According to ωB97X-D3(BJ), gaseous TaI4⁻ (triplet, anion of: tantalum tetraiodide) has a Hirshfeld charge on the Ta atom of 0.15 e, a Hirshfeld charge on each I atom of -0.29 e, a Hirshfeld spin population on the Ta atom of 1.55 and a Hirshfeld spin population on each I atom of 0.11. At the RPBE on rescaled r2SCAN geometries level, a freestanding NW (wire axis ∥ [110], D = 1.55 nm) of Al3Sc (scandium trialuminide) (Pm-3m, #221) (64-atom Al48Sc16 repeat unit, axial transport at 300 K) (remark: not checked against measurements) shows a ballistic conductance of 7.33 G₀, a ballistic conductance per cross-sectional area of 0.293 ×10¹⁵ S/m², a ratio to the bulk's ballistic conductance per area of 0.522 and a ratio to the bulk's conductivity (at the same constant relaxation time) of 0.216. At the a mean-field microkinetic model on rev-vdW-DF2 (worse than guessing on published processes) level, thermal ALD of NiAl on Al/Ni-terminated NiAl(110) from Ni(CH2CHCH2)Cp, then AlI3, then H2 (doses: 10 Pa for 2 s then 100 Pa for 10 s then 100 Pa for 10 s, with 5 s purges) (remark: this model missed its lab check; the model has no sink for the precursor's carbon, so any that stays limits growth; by-products leave only because the model's crowding weakens their binding; self-limited growth) shows a net Al growth per cycle (300 °C) of 0.25 atoms/nm², a net Ni growth per cycle (300 °C) of 0.36 atoms/nm², a net Al growth per cycle (400 °C) of 0.44 atoms/nm² and a net Ni growth per cycle (400 °C) of 0.48 atoms/nm². At the transition-state theory on HSE06-D3(BJ) on r2SCAN+rVV10 geometries level, one N2 molecule on free-standing monolayer h-BN with a ten-atom hole (two fused rings) whose 8 rim atoms each carry one H (the relaxed defect's two sides differ, and one is called the upper) (remark: not checked against measurements; rough, by a factor of ten or more; no tunnelling) shows a log10 of the rate of crossing the barrier through the sheet in s⁻¹ (per opening, from the gas at 1 bar, 25 °C) of 0.6 and a log10 of the rate of crossing the barrier through the sheet in s⁻¹ (per opening, from the gas at 1 bar, 400 °C) of 4.0. According to DFT-PBEsol, polar Pca2₁ HfO2 with cation-site fractions of 12.5% Sc and 12.5% Nb (zero stress, single Hf24Sc4Nb4O64 SQS, homogeneous polarization switching via Pbcm, O ions crossing the cation planes) (remark: the same calculation in r2SCAN+rVV10 missed its lab check; real films switch at far lower fields) has an intrinsic coercive field from the path's steepest slope (forward) of 18.2 MV/cm and an intrinsic coercive field from the path's steepest slope (backward) of 17.3 MV/cm. At the PBEsol + Landauer transport level, interstitial O at the Σ3 (112)[1-10] symmetric tilt grain boundary in CsCl-type RuAl (1.15 solute atoms per nm²) (remark: the same calculation in r2SCAN missed its lab check on pure metals' clean boundaries) shows a specific resistance added to the clean boundary's of 0.1 fΩ m², a specific resistance of 0.722 fΩ m², a mean electron reflection probability of 49.6 % and a Landauer conductance per area of 0.6873 ×10¹⁵ S/m². At the ωB97M-V//ωB97X-D3(BJ) level, the gas-phase ion-pair formation e⁻ + SiMe(NH2) → Si(NH2)⁺ + CH3⁻ + e⁻ (remark: not checked against measurements) shows a thermochemical threshold energy at 0 K of 9.75 eV. According to DFT (r2SCAN), the (0001) surface plane of Be (beryllium) (P6_3/mmc, #194) (slab thickness 17.8 Å, relaxed 1×1 surface cell, interlayer spacing at the cut 1.78 Å, Be at a depth of 1.84 Å from the outermost atom) has an outward displacement from the bulk site of 0.05 Å, a lateral displacement from the bulk site of 0.00 Å and a shortest Be-Be distance of 2.234 Å. At the ωB97M-V//ωB97X-D3(BJ) level, the ionizing collision of an electron with a free ZnCl2(NH3) molecule producing ZnCl(NH3) + Cl⁺ + 2e (remark: not checked against measurements) shows a thermochemical threshold energy at 0 K of 17.65 eV. According to DFT (r2SCAN), gallium-site copper in zinc blende gallium monophosphide (lowest formation energy configuration for each q) (remark: not checked against measurements) has a transition level above valence band (-1/-2) of 0.64 eV, a pressure coefficient of the transition level's height above the valence band (-1/-2) of 1 meV/GPa and a pressure coefficient of the transition level's depth below the conduction band (-1/-2) of -20 meV/GPa. At the rev-vdW-DF2 level, scission of SiHF2* into SiF2* and H* on the (011) face of PtSi terminated by Si (axes b < a < c) (remark: this method missed its lab check) shows an activation barrier from the adsorbed reactant of 0.44 eV. According to r2SCAN+rVV10, one N2 molecule in H-free a-SiO_xC_y with 9 at.% C (cell composition Si42C10O64) (at the bottleneck of one simulation cell, within a ring of 9 Si and 9 O, centered 2.44 Å from the nearest atom of the unperturbed glass, shortest contact N···O 2.56 Å) (remark: not checked against measurements; the glass is a bond-switching model; for the intact gas, which may also react with the glass) has a barrier to permeation (highest point of the easiest path through the glass, relative to the free gas) of 0.31 eV, a barrier to diffusion (highest point of the easiest path through the glass, relative to the lowest site) of 0.60 eV and a zero-point correction to the barrier to permeation of 0.05 eV. According to hybrid DFT (HSE06), a complex of a Zn vacancy and 2 added H near the a-HfO2/a-InGaZn4O7 interface (in the amorphous InGaZn4O7, 2.2 Å away from interface 1) (remark: one site in one model; the defect moves or rebonds away from this site; includes a wider rearrangement of the stack; the passivant doesn't stay bonded at the defect; not checked against measurements) has a binding energy (positive if bound) relative to 2 separate atoms of interstitial H 5.8 Å into the amorphous InGaZn4O7 (Fermi level at the VBM of amorphous InGaZn4O7) of 1.33 eV and a binding energy (positive if bound) relative to 2 separate atoms of interstitial H 5.8 Å into the amorphous InGaZn4O7 (Fermi level at mid-gap of amorphous InGaZn4O7) of 2.04 eV. According to ωB97M(2)//PBE0-D3(BJ), the gas-phase reaction Zr(vinyl)Cl3 → ZrHCl3 + C2H2 (remark: not checked against measurements; the saddle lies below the separated products) has an activation enthalpy at 298 K (one step) of 166.4 kJ/mol. According to hybrid DFT (HSE06), the complex formed by oxygen-site carbon and hydrogen in an interstitial position in alpha-aluminum(III) oxide (charge 0, spin 1/2, about C1 symmetry, nucleus: H with 1 C at 1.09 Å and 1 Al at 1.86 Å, part of the defect, 1.09 Å from the atom with the most spin) has an isotropic ¹H hyperfine coupling a of -23.1 MHz, an axial ¹H hyperfine coupling b (A∥ = a + 2b) of -17.6 MHz, a net spin on the atom (in its Voronoi cell) of 0.065 electrons, a net s spin on the atom (in its PAW sphere) of -0.005 electrons and a net p spin on the atom (in its PAW sphere) of 0.006 electrons. At the HSE06 on r2SCAN+rVV10 geometries level, a (111) superlattice of perovskite SrTiO3 and SrSnO3 (2 and 2 cation planes in turn, stress-free) (remark: not checked against measurements) shows an energy relative to 0.5 perovskite SrTiO3 + 0.5 perovskite SrSnO3 of 57.2 meV per formula unit. At the DFT (r2SCAN) level, an O atom (neighbours Zn at 1.81 Å (which has 3 O), Ga at 1.83 Å (4 O), In at 2.10 Å (4 O); 3.99 Å from the defect) at an O vacancy holding one H (charge +1; as H on metal; the missing O was bonded to 2 In and 1 Ga; nearest metals In at 2.0 Å, Ga at 2.0 Å, In at 2.1 Å, Ga at 3.0 Å and In at 3.5 Å) in amorphous InGaZnO4 of low density (5.24 g/cm³) (remark: not checked against measurements; a learned potential made the glass; without the cell's charged background, about 0.2 eV higher per unit of positive charge; with the core hole its sign may differ) shows an initial-state O 1s binding-energy shift (relative to its element's mean in the defect-free film) of 0.63 eV and an initial-state O 1s binding-energy shift (relative to the same atom without the defect) of 0.76 eV. According to r2SCAN+rVV10, a slab model of the orthorhombic Pca21 Hf0.5Zr0.5O2 (011) surface (free-standing, 8 cation layers) (polar c axis, alternating Hf/Zr planes, 1 × (F⁻ added to the positive face, O → F on the negative face) per 37 Å² surface cell) (remark: not checked against measurements) has a spacing between cation layers 1 and 2 (counted from the polarization's positive face) of 1.394 Å, a spacing between cation layers 2 and 3 (counted from the polarization's positive face) of 1.975 Å, a spacing between cation layers 3 and 4 (counted from the polarization's positive face) of 1.722 Å, a spacing between cation layers 4 and 5 (counted from the polarization's positive face) of 1.839 Å, a spacing between cation layers 5 and 6 (counted from the polarization's positive face) of 1.738 Å and a spacing between cation layers 6 and 7 (counted from the polarization's positive face) of 1.875 Å. According to DFT (LDA), antipolar Pbca ZrO2 doped with 12.5 cat.% Ge that successively fills adjacent cation planes perpendicular to the b axis of the polar phase (Zr28Ge4O64 supercell, zero stress) (remark: not checked against measurements) has a shortest edge of the pseudocubic cell of 4.959 Å, a middle edge of the pseudocubic cell of 5.011 Å and a longest edge of the pseudocubic cell of 5.175 Å. According to r2SCAN+rVV10, the band of the bend of SiH bonded to three Si (4 modes per cell) at the reacting site before the step SiH3* → SiH* + H2(g) (at two bonded surface atoms (Ge-SiH3 and Ge-H)) on otherwise hydrogen-terminated Si(110) surface (computational cell 1.3 nm² in area) (remark: not checked against measurements; this method's intensities are noisy on Si and Ge, and weak ones by twofold or more) has an infrared intensity (per cell, field normal to the surface) of 2.7 km/mol. According to HSE06 on r2SCAN geometries, an O atom (bonded to 1 In and 2 Zn at 1.87 to 2.06 Å) in amorphous 2:1:1 indium-gallium-zinc oxide (defect-free, melt-quenched sample 5) (remark: such values missed their lab check; a learned potential made the glass) has a quadrupole coupling C_Q of ¹⁷O of 5.31 MHz. At the HSE06+rVV10 on r2SCAN+rVV10 geometries level, individual Ru atom on a free-standing 1H-WS2 membrane with a single-atom W vacancy (remark: the same calculation in r2SCAN+rVV10 missed its lab check) shows a binding energy (at its deepest site, against the free atom, positive if bound) of 10.58 eV, an energy relative to the free atom (at the transition state for passing through) of -4.93 eV, an energy relative to an adatom on the pristine sheet (at its deepest site) of -8.35 eV and an energy relative to an adatom on the pristine sheet (at the transition state for passing through) of -2.70 eV. At the HISS level, N on O's site in monoclinic HfO2 (P21/c) (on the O site with 3 Hf neighbours at a mean 2.08 Å, net spin 1 μB at charge +2 and 0 μB at charge +1, in a metastable form at charge +1) (remark: it has rearranged away from the named sites; one charge is never the lowest (negative U); this method missed its lab check) shows a transition level above valence band (+2/+1) of 2.73 eV and a transition level below conduction band (+2/+1) of 3.85 eV. At the transition-state theory on optB88-vdW//r2SCAN+rVV10 level, bis(ethylcyclopentadienyl)ruthenium adsorbed on a full inhibitor layer of trimethoxy(propyl)silane (bound by Si(nPr)(OMe)3 → SiC5H13O2* + CH2O* + ½ H2; 2.0 per nm²), less one molecule per cell, on clean W(110) (1.48 nm² supercell, gas pressure 10 Pa) (remark: not checked against measurements; the reference layer relaxed to a lower form; with estimated vibrations) shows a log10 of the equilibrium fractional coverage by the intact molecule, ignoring reactions (250 °C) of 0.0.